| crystal | symmetry | case | functional | remark | result |
|---|---|---|---|---|---|
| ordered Zr0.5Ti0.5Sb | P2_1 | neutral Zr on the Sb site (next to 6 Sb, 3 Ti and 4 Zr), 32-atom cell | DFT-PBEsol | - | density of states within about 0.4 eV of the Fermi level 0.669 states/eV per atom |
| Co2PtNi9 | P-3m1 | - | DFT (r2SCAN) | - | density of states within about 0.4 eV of the Fermi level 1.014 states/eV per atom; spin polarisation near the Fermi level -70.61 %; shear modulus (Hill average) 101.6 GPa; Young's modulus (Hill average) 263.3 GPa; largest spin moment on one atom 1.993 μB; energy of mixing from PtNi3 and CoNi3 in the Pm-3m structure 6.933 meV/atom |
| ordered Ge0.5Si5.5C | Cm | - | GFN1-xTB (tight binding) | - | density of states within about 0.4 eV of the Fermi level 0.091 states/eV per atom |
| VPd2 | C2/m | - | hybrid DFT (HSE06) | - | density of states within about 0.4 eV of the Fermi level 0.634 states/eV per atom |
| Ni3InSnSe2 | R-3m | - | DFT (r2SCAN) | - | density of states within about 0.4 eV of the Fermi level 0.486 states/eV per atom |
| L12 TiCo3 | Pm-3m | Ge substituting for Ti, 25% Ge | DFT-PBEsol | - | density of states within about 0.4 eV of the Fermi level 1.348 states/eV per atom; spin polarisation near the Fermi level -8.31 %; net spin moment of the cell 1.673 μB; largest spin moment on one atom 0.159 μB |
| L12 NbRu3 | - | Ag on the Nb site, 1 in 8 | HISS | - | density of states within about 0.4 eV of the Fermi level 0.747 states/eV per atom |
| Co2NiAg | I4/mmm | Au on the Co site, 1 in 18 | DFT (r2SCAN) | - | density of states within about 0.4 eV of the Fermi level 0.883 states/eV per atom; spin polarisation near the Fermi level -69.93 %; net spin moment of the cell 38.1 μB; largest spin moment on one atom 2.045 μB |
| CaRuGa2 | R-3m | Co substituting for Ru, 1 in 8 | DFT (r2SCAN) | - | density of states within about 0.4 eV of the Fermi level 0.453 states/eV per atom |
| Sc2Pd3Al | P-3m1 | Cd substituting for Al, 1 in 8 | GAM | - | density of states within about 0.4 eV of the Fermi level 0.651 states/eV per atom |
| Pd12Ag3Cu | P4/mmm | neutral Ag vacancy (site 1 of 2), 32-atom cell | DFT (r2SCAN) | - | density of states within about 0.4 eV of the Fermi level 0.939 states/eV per atom |
| ZrPdAs | P31m | - | r2SCAN+SOC | - | density of states within about 0.4 eV of the Fermi level 0.576 states/eV per atom |
| MnCu3Al4 | P4/mmm | neutral Mn on the Cu site (next to 8 Al and 6 Cu), 32-atom cell | r2SCAN+rVV10 | - | density of states within about 0.4 eV of the Fermi level 0.297 states/eV per atom; spin polarisation near the Fermi level -24.43 %; net spin moment of the cell 13.5 μB; largest spin moment on one atom 3.163 μB |
| Hf5Zr2N7 | I4/mmm | Pb substituting for Hf (site 1 of 3), 20% Pb | DFT (r2SCAN) | - | density of states within about 0.4 eV of the Fermi level 0.234 states/eV per atom |
| Ti4MoWP4 | P4/m | - | MS2 | - | density of states within about 0.4 eV of the Fermi level 0.559 states/eV per atom |
| Mg6ZnAl | Cmmm | - | hybrid DFT (HSE06) | - | density of states within about 0.4 eV of the Fermi level 0.318 states/eV per atom |
| Sr3Mg9Zn2 | Immm | neutral Mg on the Zn site, 42-atom cell | HSE12s | - | density of states within about 0.4 eV of the Fermi level 0.512 states/eV per atom |
| Li2NbF6 | C2/m | - | DFT-PBEsol | doubtful: the average over energy may be far from the value at the Fermi level itself, and can even change the other way | density of states within about 0.4 eV of the Fermi level 0.880 states/eV per atom |
| TiNbMo5 | Fmm2 | - | r2SCAN+rVV10 | - | density of states within about 0.4 eV of the Fermi level 0.771 states/eV per atom |
| Nb2PtNi | P4/mmm | Al substituting for Ni, 1 in 8 | optPBE-vdW | - | density of states within about 0.4 eV of the Fermi level 0.733 states/eV per atom |
| Mg2VO4 | Fd-3m | Br on the O site, 1 in 16 | DFT-PBEsol | - | density of states within about 0.4 eV of the Fermi level 0.324 states/eV per atom; spin polarisation near the Fermi level 99.18 %; net spin moment of the cell 5 μB; largest spin moment on one atom 1.206 μB |
| Ti4ZnGe7 | I-4m2 | Si substituting for Ge (site 3 of 5), 3.57% Si | DFT-PBEsol | - | density of states within about 0.4 eV of the Fermi level 0.395 states/eV per atom |
| Ni6BSi2 | P31m | Ga on the Si site, 1 in 6 | optPBE-vdW | - | density of states within about 0.4 eV of the Fermi level 0.551 states/eV per atom |
| Sc2ZrAl6 | P6/mmm | - | hybrid DFT (HSE06) | - | density of states within about 0.4 eV of the Fermi level 0.298 states/eV per atom |
| La5Ge2Te | Fmmm | neutral Te interstitial, 32-atom cell | hybrid DFT (HSE06) | - | density of states within about 0.4 eV of the Fermi level 0.675 states/eV per atom |
| tetragonal GeP | - | - | mBEEF | - | density of states within about 0.4 eV of the Fermi level 0.237 states/eV per atom |
| YB | Cmcm | neutral Y vacancy, 36-atom cell | hybrid DFT (HSE06) | - | density of states within about 0.4 eV of the Fermi level 0.515 states/eV per atom |
| TaMoRu3Pt3 | P-6m2 | Ni substituting for Ru, 1 in 9 | hybrid DFT (HSE06) | - | density of states within about 0.4 eV of the Fermi level 0.467 states/eV per atom |
| BaCaCoNaN | Imma | - | hybrid DFT (HSE06) | - | density of states within about 0.4 eV of the Fermi level 0.438 states/eV per atom |
| orthorhombic Cu2GeSe3 | Imm2 | Ti on the Cu site, 1 in 10 | BEEF-vdW | - | density of states within about 0.4 eV of the Fermi level 0.252 states/eV per atom; spin polarisation near the Fermi level 23.02 %; net spin moment of the cell 1.477 μB; largest spin moment on one atom 1.041 μB |
| La2Au4ZnGa3 | P-4m2 | - | DFT (r2SCAN) | - | density of states within about 0.4 eV of the Fermi level 0.543 states/eV per atom |
| Ca5Ir3O12 | P-62m | Cl on the O site (4-fold site), 1 in 24 | hybrid DFT (HSE06) | - | density of states within about 0.4 eV of the Fermi level 0.258 states/eV per atom |